## BaIn2SnO6 (space group R-3)
HSE06 results
calculated direct gap Eg,dir: 4.003 eV

## ScAgHfS4 (space group Imma)
HSE06 results
calculated direct gap Eg,dir: 1.581 eV